Simulation summary

vdW-DF-cx run on TiNi5 intermetallic [Cmmm, orthorhombic] (remark: doubtful: it includes the strain energy of another functional's geometry) finished: E_f = -0.3 eV atom⁻¹